Calculated properties

Formula, System, Functional, Remark, Gallium 2p core-level binding energy minus its mean value in the film without defects [eV]
non-crystalline InGaZnO4, "Ga atom (neighbours O at 1.88, 1.91 and 1.96 Å; H at 1.67 and 1.77 Å; nearest metal Zn at 3.04 Å; 1.67 Å from the defect) at an O vacancy holding two H (charge 0; as two H on metals; the missing O was bonded to 3 In and 1 Ga; nearest metals Ga at 1.7 Å, In at 2.1 Å, In at 2.3 Å, In at 2.6 Å and Zn at 3.4 Å)", r2SCAN ΔSCF, not checked against measurements; a learned potential made the glass, 0.27